Simulation summary

ferroelectric LiNbO3, Ar in an interstitial position (Ar_i); r2SCAN (remark: the guest may have taken a host atom's site; this charge state isn't settled); d_min(Ar–O), q = -1: 2.40 Å
YAG (Y3Al5O12) in No. 230, Ar in an interstitial position (Ar_i); DD-RSH-CAM (remark: this charge state isn't settled); d_min(Ar–O), q = +4: 2.46 Å; d_min(Ar–O), q = 0: 2.35 Å